Computed values

formula & symmetry & case & method & remark & result \\
\hline
Pb4CdSTe4 & R-3m & at 2 GPa & CHGNet 0.3.0 (machine-learned potential) & without LO-TO splitting & maximum zone-center phonon frequency (no LO-TO splitting) 140 cm⁻¹ \\
CuSrGe3 & I4mm & - & DFT (PBEsol) & - & mean density of states in a window of roughly ±0.2 eV centred on EF 0.233 states/eV per atom \\
La2YSc & Pmmm & - & DFT (PBEsol) & doubtful: it relaxed to a cell whose proportions differ from the given one's by over 8% & formation energy per atom 0.04 eV/atom \\
H2InIBr4 & P1 & - & GW (G0W0@r2SCAN) & - & calculated energy gap 4.92 eV \\
Zn2Al2Ba & I4/mmm & - & DFT (PBEsol) & - & mean atomic volume 21.5 Å^3/atom \\
SrSn4Se5 & Immm & - & r2SCAN meta-GGA & - & formation energy per atom -0.79 eV/atom \\
Zr4Nb2B3C & C2 & - & HSE06 hybrid DFT & - & mean atomic volume 15.5 Å^3/atom \\
BaCu2O3 & Cmmm & - & PBEsol+DMFT & - & calculated energy gap 1.28 eV \\
Si3O4 & P2_1/c & - & HSE06 hybrid DFT & - & calculated smallest valence-to-conduction band gap at the same k-point 1.409 eV \\
Mg2AgRbSb2 & P4mm & - & revTPSS & doubtful: it includes the strain energy of another functional's geometry & ΔE_mix vs. P4/nmm RbMgSb and P4/nmm AgMgSb 46.30 meV/atom \\
BaSrWAlO6 & F-43m & - & PET-MAD-S 1.6 (machine-learned potential) & - & mean atomic volume 12.0 Å^3/atom \\
HfSi2GeO8 & Cmm2 & under 4.5 GPa pressure & DFT (PBEsol) & - & mean atomic volume 9.2 Å^3/atom \\